First-principles data

gas-phase oxidative addition Cu(hfac) + N2H4 → Cu(hfac)(NH2)2, hfac: hexafluoroacetylacetonate by PW6B95-D3(BJ)//ωB97X-D3(BJ) (remark: the same calculation in ωB97M-V missed its lab check on activation energies; spin-contaminated) => activation enthalpy at 298 K (from separated reactants, singlet path) 21.3 kJ/mol
reaction of SiFI3 with HI to form SiI4 and HF in the gas phase by r2SCAN-D4//ωB97X-D3(BJ) (remark: the same calculation in ωB97M-V missed its lab check on activation energies) => activation enthalpy at 298 K (from separated reactants, singlet path) 177.3 kJ/mol
gas-phase formation of Al(CH3)ClI and SiH2ICH3 from Al(CH3)2Cl and SiH2I2 via ligand exchange by PBE0-D3(BJ)//ωB97X-D3(BJ) (remark: not checked against measurements) => activation enthalpy at 298 K (from separated reactants, singlet path) 67.4 kJ/mol
gas-phase reaction Al(CH3CH(CH3)O)(CH3)2 + N2H4 → Al(CH3CH(CH3)O)(NH2NH)(CH3) + CH4 by r2SCAN-D4//ωB97X-D3(BJ) (remark: the same calculation in ωB97M-V missed its lab check on activation energies) => activation enthalpy at 298 K (from separated reactants, singlet path) -0.1 kJ/mol
gas-phase protolysis NbH3Cp2 + HCOOH → NbH3(HCOO)Cp + CpH by r2SCAN-D4//ωB97X-D3(BJ) (remark: the same calculation in ωB97M-V missed its lab check on activation energies; part of the path wasn't followed, so the barrier may be higher) => activation enthalpy at 298 K (from separated reactants, singlet path) 131.7 kJ/mol
reaction of MoCl4 with CH3SH to form Mo(CH3S)Cl3 and HCl in the gas phase by CCSD(T)//ωB97X-D3(BJ) (remark: the same calculation in ωB97M-V missed its lab check on activation energies; its basis overbinds saddles with such heavy atoms, so the barrier is probably too low) => activation enthalpy at 298 K (from separated reactants, triplet path) 21.7 kJ/mol
oxidative addition reaction MoI4 + CH4 → MoH(CH3)I4 in the gas phase by r2SCAN-D4//ωB97X-D3(BJ) (remark: the same calculation in ωB97M-V missed its lab check on activation energies) => activation enthalpy at 298 K (from separated reactants, singlet path) 196.3 kJ/mol
oxidative addition reaction Mo(CH2CHCHCH2)2 + HI → MoH(CH2CHCHCH2)2I in the gas phase by PBE0-D3(BJ)//ωB97X-D3(BJ) (remark: the same calculation in ωB97M-V missed its lab check on activation energies) => activation enthalpy at 298 K (from separated reactants, triplet path) -10.2 kJ/mol
reaction of SiH2ClN(CH3)2 with HCl to form SiHCl2N(CH3)2 and H2 in the gas phase by ωB97M-V//ωB97X-D3(BJ) (remark: this method missed its lab check on activation energies) => activation enthalpy at 298 K (from separated reactants, singlet path) 127.0 kJ/mol
oxidative addition reaction IrCl3 + CH3OH → IrH(CH3O)Cl3 in the gas phase by PBE0-D3(BJ)//ωB97X-D3(BJ) (remark: the same calculation in ωB97M-V missed its lab check on activation energies; strong spin-orbit coupling is left out) => activation enthalpy at 298 K (from separated reactants, triplet path) 38.6 kJ/mol
the gas-phase oxidative addition Ir(hfac)(CO)2 + HCl → IrH(hfac)Cl(CO)2, hfac: hexafluoroacetylacetonate by PBE0-D3(BJ)//ωB97X-D3(BJ) (remark: the same calculation in ωB97M-V missed its lab check on activation energies) => activation enthalpy at 298 K (from separated reactants, singlet path) 71.1 kJ/mol
the gas-phase abstraction Ir(cod)Cp + H → Ir(cyclo[CH2CH2CHCHCH2CHCHCH])Cp + H2, cod: 1,5-cyclooctadiene by ωB97M-V//ωB97X-D3(BJ) (remark: this method missed its lab check on activation energies) => activation enthalpy at 298 K (from separated reactants, doublet path) 15.9 kJ/mol